Computed values

Within GGA-PBEsol, Mg3In (P63/mmc) is found to have a Debye temperature from elastic constants of 235.2 K.